DFT results

HSE06 run on H interstitial near the amorphous La2O3/amorphous HfO2 interface, 0.7 Å from interface 1 in a-La2O3, bonded to 1 O for q = +1 and to 1 Hf + 2 La for q = -1 (remark: one site in one model) finished: total spin magnetization in charge state -1 = 0.00 μ_B, shortest interatomic distance from the H atom to a bonded neighbour, Hf, charge state -1 = 2.037 angstrom, IAO charge of the H atom, charge state -1 = -0.27 e
PBEsol run on cubic ruthenium aluminide (RuAl) (space group No. 221), randomly distributed substitutional Sb on Al sites, 50% of Al sites, equivalent to 25.0 per 100 total lattice sites finished: typical nearest-neighbor distance d(Al–Al) = 2.98 angstrom, typical shortest Al–Sb distance for each Al atom = 3.06 angstrom, typical shortest Al–Ru distance for each Al atom = 2.60 angstrom, typical nearest-neighbor distance d(Sb–Sb) = 3.14 angstrom, typical shortest Sb–Ru distance for each Sb atom = 2.63 angstrom, typical nearest-neighbor distance d(Ru–Ru) = 3.06 angstrom